CuInHfS3 [Cmcm, no. 63], elements: Cu and In / r²SCAN+rVV10 / minimum Cu/In site-exchange energy: 1.69 eV